{"compound": "K2HgUI6", "space_group": "R3", "method": "r2SCAN+U", "effective DOS N_v (T = 300 K) [per cm³]": 2e+19, "separation of the two highest valence bands in the VBM spin channel [eV]": 0.57, "separation of the valence-band edges of the two spin channels [eV]": 0.21}
{"compound": "KPdNpSe3", "space_group": "Cmcm", "method": "r2SCAN+rVV10", "magnitude of the Pd spin magnetic moment with spin-orbit coupling [μB]": 0.17, "magnitude of the Np spin magnetic moment with spin-orbit coupling [μB]": 2.86}
{"compound": "HfIrGa2", "space_group": "Cmcm", "method": "r²SCAN", "Hf 5d electron count per atom (filled states)": 2.9, "occupied Hf 5d band center relative to the Fermi level [eV]": -2.68, "Ir 5d electron count per atom (filled states)": 8.0, "occupied Ir 5d band center relative to the Fermi level [eV]": -3.02, "Ga 4s electron count per atom (filled states)": 1.0, "occupied Ga 4s band center relative to the Fermi level [eV]": -7.40}
{"compound": "GaV2Te4", "space_group": "C2/m", "method": "HSE", "computed E_gap [eV]": 0.00}